## titanium(IV) selenide (TiSe2) (Fd-3m, #227), (001) slab, 7.5 Å film
vdW-DF3-opt2 results
work function φ: 5.6 eV

## HfNi6Ge6 (10-11) (P6/mmm, #191), 7.6 Å film
GGA-PBEsol results
work function φ: 4.7 eV